Simulation summary

A Zr-for-Ti substitution (ZrTi) in orthorhombic titanium monosilicide (space group Cmmm, #65) (substituted fraction x = 1/16) was studied in r²SCAN, where its substitution energy equals 0.15 eV.
Within PET-MAD-S 1.6 (machine-learned potential), a Mo-for-Bi substitution (MoBi) in rhombohedral Li2NbBiO6 (space group R3, #146) (substituted fraction x = 1/4) is found to have a substitution energy of -5.73 eV.
Within LDA, a Br-for-Te substitution (BrTe) in tetragonal ZrGeTe (space group P4/nmm, #129) (substituted fraction x = 1/8) is found to have a substitution energy of -0.41 eV.
A Ge-for-Ga substitution (GeGa) (site 3 of 3) in rhombohedral Ga3AlO6 (space group R3, #146) (substituted fraction x = 1/12) was studied in MACE-MPA-0 (machine-learned potential), where its substitution energy equals 1.02 eV.
Ga substituting for Si (next to 2 Si and 2 Sn) in Si2GeSn (space group Pmm2) (under -2.4% of biaxial strain in the (001) plane ({001} on the underlying tetragonal axes), 1 in 16) was studied in PBE (remark: doubtful), where its substitution energy equals -0.02 eV.
A Mg-for-Zn substitution (MgZn) (4-fold site) in hexagonal Co3Zn2O8 (space group P6_3mc, #186) (substituted fraction x = 1/4) was studied in r²SCAN, where its substitution energy equals -2.50 eV.
Within MACE-MPA-0 (machine-learned potential), an Au-for-Pt substitution (AuPt) in orthorhombic Ir3Pt (space group Cmmm, #65) (substituted fraction x = 1/8) is found to have a substitution energy of 1.14 eV.
An In-for-Zn substitution (InZn) in orthorhombic ZnGaAlO4 (space group Imma, #74) (substituted fraction x = 1/4) was studied in AM05 (remark: doubtful: it includes the strain energy of another functional's geometry), where its substitution energy equals 2.21 eV.
A Se-for-Cl substitution (SeCl) in monoclinic Na2HCl (space group C2/m, #12) (+0.5% (10-10) biaxial strain ({211} of the parent cubic lattice), 1 out of 9 replaced) was studied in PBE, where its substitution energy equals 3.32 eV.
Ge substituting for P (site 3 of 3) in In4P3As (space group Pm) (1 in 12) was studied in PBE, where its substitution energy equals 1.38 eV.
A Si-for-P substitution (SiP) in orthorhombic AlB3P2Sb2 (space group Cmm2, #35) (substituted fraction x = 1/8) was studied in PBEsol, where its substitution energy equals 0.54 eV.
A Sb-for-Ge substitution (SbGe) in monoclinic Cd2Zn2SiGeS8 (space group C2/m, #12) (substituted fraction x = 1/4) was studied in PBEsol (remark: doubtful: it includes the strain energy of another functional's geometry), where its substitution energy equals 0.28 eV.
A N-for-S substitution (NS) in cubic cobalt sulfoantimonide (space group P2_13, #198) (substituted fraction x = 1/8) was studied in rSCAN (remark: doubtful: it includes the strain energy of another functional's geometry), where its substitution energy equals 3.37 eV.
Within PBE, a Sb-for-Ge substitution (SbGe) in triclinic GeSi5 (space group P-1, #2) (substituted fraction x = 1/4) is found to have a substitution energy of 0.92 eV.
Pb substituting for Bi in Bi2Sb2SeTe5 (space group P-1) (1 in 6) was studied in PET-MAD-S 1.6+D3(BJ) (machine-learned potential), where its substitution energy equals -0.28 eV.
Within PBEsol, a P-for-C substitution (PC) (site 4 of 4) in trigonal MoSi3C4 (space group P3m1, #156) (substituted fraction x = 1/16) is found to have a substitution energy of 1.23 eV.